Simulation summary

At the GGA-PBEsol level, the (11-3) facet of calcium chromium niobium oxide Ca2CrNbO6 (P21/c) shows a surface energy of 1.39 J/m2.
At the LDA level, the (01-13) surface of Ba5Ta4O15 (P-3m1) shows a surface energy of 1.07 J/m2.
According to r²SCAN, the (100) facet of dysprosium rhodium phosphide DyRh2P2 (P4/nmm) has a surface energy of 1.14 J/m2.
According to r²SCAN, intermetallic La3Pd6Al2(211) (Im-3m) has a surface energy of 1.30 J/m2.
According to r²SCAN, intermetallic Th2PdZn16(0001) (R3m) (alternate slab termination) has a surface energy of 1.24 J/m2.
According to r²SCAN, the (20-21) facet of cadmium hafnium nitride CdHfN2 (P3m1) has a surface energy of 1.54 J/m2.
According to r2SCAN+rVV10, the (10-11) surface of K4CaBr6 (R-3c) has a surface energy of 0.29 J/m2.
According to r2SCAN+rVV10, the (001) surface of Bi3TeS6 (P21/m) has a surface energy of 0.28 J/m2.
According to r²SCAN, the (101) facet of zirconium tantalum carbide ZrTa5C5 (C2/m) has a surface energy of 1.99 J/m2.
At the r²SCAN level, Ag2CdSiTe4(100) (Pc) shows a surface energy of 0.27 J/m2.
At the r²SCAN level, the (21-30) surface of B82-Zr2Al (P63/mmc) shows a surface energy of 1.90 J/m2.
At the r²SCAN level, the (111) surface of Mo3Ir (Pm-3n) shows a surface energy of 3.05 J/m2.
At the r²SCAN level, the (100) surface of ZrCoCu (Imma) shows a surface energy of 2.10 J/m2.
According to r2SCAN+rVV10, the (01-18) facet of gadolinium boride GdB (R-3m) has a surface energy of 1.29 J/m2.
At the r²SCAN level, the (010) facet of titanium niobium boride Ti3Nb2B6 (Cmmm) shows a surface energy of 2.88 J/m2.
At the r²SCAN level, the (10-10) facet of molybdenum nitride Mo2N (P63/mmc) shows a surface energy of 2.87 J/m2.